Simulation summary

Formula, Symmetry, Functional, Result
tetradymite-type Hf2PTe2, R-3m, r2SCAN+rVV10, wavelength at the reflectance minimum 720 nm; R_min at the reflectivity dip 29 %
Ca11Al14O32, C2, r2SCAN, electron effective mass for density of states calculations 0.55 mₑ; NC (300 K) 1e+19 cm⁻³; energy of the next conduction band above the lowest one 1.19 eV; hole DOS effective mass 23 mₑ; effective density of states for holes at T = 300 K 2.8e+21 cm⁻³; energy separation between the two highest valence bands 0.00 eV
LiBiSnTe3, P3m1, r2SCAN+rVV10, atomic volume 30.3 A^3/atom
SrCaZn4, F-43m, r2SCAN, N_4d(EF) of Sr in states/(eV·Sr atom) 0.92; N_3d(EF) of Ca in states/(eV·Ca atom) 0.82; N_3d(EF) of Zn in states/(eV·Zn atom) 0.009
V2CSe2, P-3m1, r2SCAN+rVV10, ratio of absorption cross-section to particle volume for a small sphere suspended in water at wavelengths of 400 to 700 nm 11 μm²/μm³; ratio of absorption cross-section to particle volume for a small sphere suspended in water at wavelengths of 700 to 1350 nm 4.9 μm²/μm³
GeV2O6, P-1, r2SCAN+U, electron effective mass m* 1.40 mₑ
Sn3SeS3, P21/m, r2SCAN+rVV10, ε2^inter(0.5 eV) 1.9; ε2^inter(0.75 eV) 2.0; ε2^inter(1 eV) 1.4; ε2^inter(1.25 eV) 2.7; ε2^inter(1.5 eV) 3.7; ε2^inter(2 eV) 4.7
La2InGa2, Cmmm, r2SCAN, Re(ε) at 633 nm -0.52; ε2 at 633 nm 22
Pt2TiIn, Pmmn, r2SCAN, atomic volume 16.4 A^3/atom
Pd2CuAu, R-3m, r2SCAN, electronic density of states N(EF) with SO coupling 0.51 per eV per atom
Na2Au2ThTe4, C2/m, r2SCAN+rVV10, formation energy from the elements -0.86 eV/atom
AuGe, Fddd, r2SCAN, atomic volume 19.0 A^3/atom